Simulation summary

Formula	System	Method	Remark	Result
clean Ru(0001) surface	HfCl4 adsorbed on a full inhibitor layer of 1,2-ethanedithiol (bound by ethanedithiol → C2H5S2* + ½ H2; 3.2 per nm²), less one molecule per cell,, slab cell with a surface area of 1.57 nm²	r²SCAN+rVV10	-	shortest distance from the molecule's Cl to the surface's Ru 2.53 Å; shortest distance from the molecule's Hf to the surface's Ru 2.62 Å; height of the precursor's Hf above the undisturbed layer's top heavy atom -1.0 Å; net Bader charge of the adsorbed molecule -0.51 e
clean Mo(110) surface	reaction Mo(CO)6 → Mo(CO)5* + CO* at a full inhibitor layer of iodoethane (bound by EtI → C2H5* + I*; 2.6 per nm²), less one molecule per cell,, A = 1.54 nm², P = 10 Pa	transition-state theory on rev-vdW-DF2//r²SCAN+rVV10	not checked against measurements; from a constrained structure, not a true saddle; other bonds change too; the inhibitors move aside, over an unknown barrier; the rate leaves out the wait in a deeper state, so may be far too fast; the top is only an upper limit; the top may be a constrained point on the way into the layer; with estimated vibrations	log10 of the net rate per site in s⁻¹, ignoring competing reactions (150 °C) 4.2; log10 of the net rate per site in s⁻¹, ignoring competing reactions (250 °C) 4.2; log10 of the net rate per site in s⁻¹, ignoring competing reactions (350 °C) 4.1
a-HfO₂ with 6.7 F/nm²	reaction [C4H9S]* + MoO2Cl2 → Cl* + [C4H9S]MoO2Cl at a full inhibitor layer of butanethiol (bound by BuSH + F* → C4H9S* + HF; 4.2 per nm²), less one molecule per cell,, A = 1.19 nm², P = 10 Pa	transition-state theory on r²SCAN+rVV10	not checked against measurements; from a constrained structure, not a true saddle; one patch of a glass that a learned potential made; other bonds change too; the slab has a lower form; the true top may be higher; with estimated vibrations	log10 of the net rate per site in s⁻¹, ignoring competing reactions (250 °C) 1.5; log10 of the net rate per site in s⁻¹, ignoring competing reactions (400 °C) 0.9; log10 of the net rate per site in s⁻¹, ignoring competing reactions (550 °C) 0.6
clean W(110) surface	reaction Mo(cht)(CO)3 → C10H7MoO3* + H* (by C-H scission; Mo(cht)(CO)3 = tricarbonyl(cycloheptatriene)molybdenum) at a full inhibitor layer of pyridine (bound by pyridine → C5H4N* + ½ H2; 4.7 per nm²), A = 1.48 nm², P = 10 Pa	transition-state theory on rev-vdW-DF2//r²SCAN+rVV10	not checked against measurements; the inhibitors move aside, over an unknown barrier; the reference layer relaxed to a lower form; with estimated vibrations	log10 of the rate constant of the reaction from the adsorbed state in s⁻¹ (250 °C) -16.8
amorphous Al₂O₃ (7.2 OH/nm²) after O-H* + RuCp2 → O-Ru(C₅H₅)* + CpH	reaction Ru(C5H5)* + H2 → RuH* + CpH, slab cell with a surface area of 1.11 nm²	optB88-vdW//r²SCAN+rVV10	not checked against measurements; a lower path may exist; one patch of a glass that a learned potential made; the slab has a lower form	transition-state energy (relative to the separated reactants) 1.10 eV
hydroxylated m-ZrO₂(1̄11) surface (4.5 bridging OH/nm²)	reaction O-H* + HfCl4 → O-HfCl3* + HCl at a full inhibitor layer of acetic acid (bound by AcOH + OH* → C2H3O2* + H2O; 4.5 per nm²), less one molecule per cell,, A = 1.33 nm², P = 10 Pa	transition-state theory on ωB97M-V//r²SCAN+rVV10	not checked against measurements; with estimated vibrations	Arrhenius activation energy of the reaction from the adsorbed state (250 °C) 0.70 eV; log10 of the rate constant of the reaction from the adsorbed state in s⁻¹ (250 °C) 6.4; log10 of the reverse rate constant in s⁻¹ (250 °C) 11.5; Arrhenius activation energy of desorption of the gaseous product (250 °C) 0.62 eV; log10 of the rate constant of desorption of the gaseous product in s⁻¹ (250 °C) 9.2; log10 of the reaction probability per collision (250 °C) 0.0
Si(100)-(2×1), with one H on each dimer atom versus amorphous SiO2 with 4.1 OH per nm²	initial uptake of bis(cyclopentadienyl)nickel with no inhibitor, precursor at 10 Pa	transition-state theory on HSE06-D3(BJ)//r²SCAN+rVV10 (no better than guessing on published processes)	r2SCAN+rVV10 missed its lab check on sticking probabilities; first steps on ideal surfaces, not a film's selectivity; one patch of a glass that a learned potential made; the slab has a lower form; this approach missed its lab check on selectivity	log10 of the uptake rate on H-terminated Si over that on SiO2 (150 °C) -7.9; log10 of the uptake rate on H-terminated Si over that on SiO2 (250 °C) -6.5; log10 of the uptake rate on H-terminated Si over that on SiO2 (350 °C) -5.6
bare TiN(100)	reaction [C4H9S]* + InMe3 → Me* + [C4H9S]InMe2 (InMe3 = trimethylindium) at a full inhibitor layer of butanethiol (bound by BuSH → C4H9S* + ½ H2; 5.6 per nm²), less one molecule per cell,, 1.78 nm² cell	r²SCAN+rVV10	not checked against measurements; from a constrained structure, not a true saddle; the products lie above the transition state; the reference layer relaxed to a lower form; the top may be a constrained point on the way into the layer	transition-state energy (relative to the separated reactants) 0.00 eV
clean Co(0001) surface	bis(cyclopentadienyl)cobalt adsorbed on a full inhibitor layer of acetic acid (bound by AcOH → C2H3O2* + ½ H2; 6.8 per nm²), less one molecule per cell,, A = 1.47 nm², P = 10 Pa	transition-state theory on r²SCAN+rVV10	not checked against measurements; its electronic state is in doubt; the inhibitors move aside, over an unknown barrier; with estimated vibrations	log10 of the equilibrium fractional coverage by the intact molecule, ignoring reactions (250 °C) -8.3
amorphous SiO2 with 4.1 OH per nm²	reaction O-H* + Ni(dmap)2 → O-Ni(dmap)* + Hdmap (Ni(dmap)2 = bis(1-dimethylamino-2-propoxo)nickel) at a full inhibitor layer of (dimethylamino)trimethylsilane (bound by SiMe3(NMe2) + H* → SiC3H9* + C2H7N; 2.8 per nm²), 1.45 nm² cell, gas at 10 Pa	transition-state theory on optB88-vdW//r²SCAN+rVV10	not checked against measurements; crowded by its periodic images; from a constrained structure, not a true saddle; its electronic state is in doubt; one patch of a glass that a learned potential made; the final products' energy is unknown; the slab has a lower form; with estimated vibrations	log10 of the net rate per site in s⁻¹, ignoring competing reactions (150 °C) -35.1; log10 of the net rate per site in s⁻¹, ignoring competing reactions (250 °C) -29.3; log10 of the net rate per site in s⁻¹, ignoring competing reactions (350 °C) -25.3
H-passivated 4H-SiC(0001) with one H atom per top-layer Si	reaction Si-H* + MoF6 → Si-F* + MoHF5, slab cell with a surface area of 0.98 nm²	r²SCAN+rVV10	this method missed its lab check on barriers; on the hexagonally stacked one of this polytype's two terraces	transition-state energy (relative to the separated reactants) 1.06 eV
distorted bare cubic TaN(100) surface	tris(acetylacetonato)ruthenium adsorbed, slab cell with a surface area of 1.54 nm²	r²SCAN+rVV10	crowded by its periodic images; the adsorbed molecule has a nearly broken bond; the ideal slab's distortion is peculiar to this cell	change in the cell's dipole moment on adsorption (positive if its positive end points outward) 0.17 e Å; change in work function on adsorption -0.40 eV; zero-point correction to the adsorption energy 0.00 eV; harmonic entropy of adsorption (250 °C, 1 bar) -331 J/(mol K)
H-terminated Si₀.₅Ge₀.₅(100)-(2×1) (one H per dimer atom)	reaction Si-H* + SiH3Cl → Si-Cl* + SiH4, slab cell with a surface area of 1.22 nm²	ωB97M-V//r²SCAN+rVV10	not checked against measurements; one random arrangement of the alloy	reaction energy (from the separated reactants to the adsorbed products) -0.29 eV; reaction energy (from the separated reactants to the separated products) -0.07 eV; desorption energy of the gaseous product 0.22 eV
clean Cu(111) surface	reaction TiI4 → TiI3* + I* at a full inhibitor layer of aniline (bound by aniline → C6H6N* + ½ H2; 5.4 per nm²), less one molecule per cell,, A = 1.48 nm², P = 10 Pa	transition-state theory on r²SCAN+rVV10	not checked against measurements; with estimated vibrations	Arrhenius activation energy of the reaction from the adsorbed state (400 °C) 0.67 eV; log10 of the prefactor of the reaction from the adsorbed state in s⁻¹ (400 °C) 13.1; log10 of the rate constant of the reaction from the adsorbed state in s⁻¹ (400 °C) 8.1; log10 of the reverse rate constant in s⁻¹ (400 °C) 5.0; log10 of the forward rate per site in s⁻¹, ignoring the reverse reaction (400 °C) -2.9
amorphous MoO₃ with an OH density of 4.1 nm⁻², as a model of native Mo oxide	reaction [C5H4N]H* + Hf(NMe2)4 → [C5H4N]Hf(NMe2)3* + HNMe2 (Hf(NMe2)4 = tetrakis(dimethylamido)hafnium) at a full inhibitor layer of pyridine (bound by pyridine → C5H4N* + H*; 2.0 per nm²), A = 1.46 nm², P = 10 Pa	transition-state theory on HSE06-D3(BJ)//r²SCAN+rVV10	not checked against measurements; a structure isn't fully relaxed; from a constrained structure, not a true saddle; its electronic state is in doubt; one patch of a glass that a learned potential made; with estimated vibrations	log10 of the net rate per site in s⁻¹, ignoring competing reactions (150 °C) 2.6; log10 of the net rate per site in s⁻¹, ignoring competing reactions (250 °C) 1.5; log10 of the net rate per site in s⁻¹, ignoring competing reactions (350 °C) 0.7
clean Rh(111) surface	MoO2Cl2 adsorbed on a full inhibitor layer of butanethiol (bound by BuSH → C4H9S* + ½ H2; 7.0 per nm²), less one molecule per cell,, slab cell with a surface area of 0.99 nm²	r²SCAN+rVV10	not checked against measurements; r2SCAN+rVV10's magnetism here may be an artefact; the reference layer relaxed to a lower form	molecular adsorption energy (negative if bound) -0.70 eV
clean Ir(111) surface	reaction Hf(NMe2)4 → C8H23HfN4* + H* (by C-H scission; Hf(NMe2)4 = tetrakis(dimethylamido)hafnium) at a full inhibitor layer of (dimethylamino)trimethylsilane (bound by SiMe3(NMe2) → SiC5H14N* + ½ H2; 1.9 per nm²), A = 1.59 nm², P = 10 Pa	transition-state theory on r²SCAN+rVV10	not checked against measurements; with estimated vibrations	Arrhenius activation energy of the reaction from the adsorbed state (250 °C) 0.99 eV; log10 of the prefactor of the reaction from the adsorbed state in s⁻¹ (250 °C) 7.7; log10 of the rate constant of the reaction from the adsorbed state in s⁻¹ (250 °C) -1.8; log10 of the reverse rate constant in s⁻¹ (250 °C) 8.0; log10 of the reaction probability per collision (250 °C) -13.5
NH₂/H-terminated Si(100)-(2×1) (one of each per dimer, all NH₂ on the same side of the dimer row)	reaction N-H* + HfCp(NMe2)3 → N-Hf(C5H5)(NMe2)2* + HNMe2 (HfCp(NMe2)3 = (cyclopentadienyl)tris(dimethylamido)hafnium), A = 1.18 nm², P = 10 Pa	transition-state theory on r²SCAN+rVV10	this method missed its lab check on sticking probabilities	Arrhenius activation energy of the reaction from the adsorbed state (250 °C) 0.44 eV; log10 of the prefactor of the reaction from the adsorbed state in s⁻¹ (250 °C) 10.4; log10 of the rate constant of the reaction from the adsorbed state in s⁻¹ (250 °C) 6.2; log10 of the reverse rate constant in s⁻¹ (250 °C) 8.6; log10 of the reaction probability per collision (250 °C) -6.8
a-WO₃ with 4.1 OH/nm² (W native oxide model)	reaction Mo(cht)(CO)3 → Mo(cht)(CO)2* + CO (Mo(cht)(CO)3 = tricarbonyl(cycloheptatriene)molybdenum), A = 1.46 nm², P = 10 Pa	transition-state theory on HSE06-D3(BJ)//r²SCAN+rVV10	r2SCAN+rVV10 missed its lab check on sticking probabilities; a structure isn't fully relaxed; one patch of a glass that a learned potential made; the path was followed in a higher electronic state	Arrhenius activation energy of the reaction from the adsorbed state (250 °C) 1.64 eV; log10 of the rate constant of the reaction from the adsorbed state in s⁻¹ (250 °C) -2.2; log10 of the reverse rate constant in s⁻¹ (250 °C) 7.9; log10 of the reaction probability per collision (250 °C) -13.4
bare C54-phase TiSi₂(001)	MoCl5 adsorbed on a full inhibitor layer of bis(dimethylamino)dimethylsilane (bound by SiMe2(NMe2)2 → SiC4H12N* + C2H6N*; 1.3 per nm²), less one molecule per cell,, A = 1.57 nm², P = 10 Pa	transition-state theory on optB88-vdW//r²SCAN+rVV10	not checked against measurements; its electronic state is in doubt; the slab has a lower form; with estimated vibrations	log10 of the equilibrium fractional coverage by the intact molecule, ignoring reactions (400 °C) 0.0
disordered RuO2 layer on Ru(0001), with 3.8 OH per nm² (a model of ruthenium's native oxide)	reaction MoO2Br2 → MoO2Br* + Br*, 1.57 nm² cell	rev-vdW-DF2//r²SCAN+rVV10	r2SCAN+rVV10 missed its lab check on barriers; includes a change of the surface's moments; its electronic state is in doubt; one patch of a glass that a learned potential made; the adsorbed molecule has a nearly broken bond; the saddle may be that of another motion	activation barrier (from the adsorbed state) 0.96 eV
a-TiO₂ (4.1 OH/nm²)	reaction Ru(acac)2(CO)2 → RuC12H14O6* (in which its C bonds to the surface's O; Ru(acac)2(CO)2 = bis(acetylacetonato)dicarbonylruthenium), A = 1.46 nm², P = 10 Pa	transition-state theory on ωB97M-V//r²SCAN+rVV10	r2SCAN+rVV10 missed its lab check on sticking probabilities; a lower, reacted state exists; one patch of a glass that a learned potential made; with estimated vibrations	log10 of the rate constant of the reaction from the adsorbed state in s⁻¹ (250 °C) -0.2
CoSi₂(111) (bare, Si-Co-Si termination)	tetrakis(dimethylamido)hafnium adsorbed on a full inhibitor layer of (dimethylamino)trimethylsilane (bound by SiMe3(NMe2) → SiC5H14N* + H*; 2.7 per nm²), less one molecule per cell,, A = 1.10 nm², P = 10 Pa	transition-state theory on rev-vdW-DF2//r²SCAN+rVV10	not checked against measurements; with estimated vibrations	log10 of the equilibrium fractional coverage by the intact molecule, ignoring reactions (250 °C) -5.6